First-principles data

At the HSE06 level, Mg on C's site next to N on C's site in C (space group Fd-3m) (charge +1, spin 1, about C3v symmetry) (remark: such values missed their lab check; not corrected for spin contamination) shows a zero-field splitting D (spin-spin part only) of 2272 MHz and a size of the zero-field splitting E (spin-spin part only) of 0.00 MHz.
At the PBEsol on HSE06 geometries level, Be substituting for C in 4H-SiC (space group P6₃mc) (4H polytype, charge +1, spin 3/2, on the quasi-cubic site of C, about C3v symmetry) (remark: such values missed their lab check; this charge is never the stable one; not corrected for spin contamination; values under 150 MHz may be the supercell's) shows a zero-field splitting D (spin-spin part only) of -52 MHz and a size of the zero-field splitting E (spin-spin part only) of 0.00 MHz.